Formula, Space group, Case, Method, Remark, Highest zone-center phonon [cm-1]
InGaPSb, P21/m, -, HSE06, without LO-TO splitting, 334
Au2Cd2MgY, #164, (0001) in-plane biaxial strain of +0.5%, HSE06, without LO-TO splitting, 229
Ag2CaMg2, #139, -, PBEsol, without LO-TO splitting, 279
GePb3SSe3, #8, -, PBEsol, without LO-TO splitting, 197